DFT results

r²SCAN with HSE06 band edges predicts that a largely disordered Ir3La/HfO2 stack, with 4.5 interfacial O atoms per nm² (remark: a learned potential made the glass; doubtful) has a p-type SBH of 3.57 eV.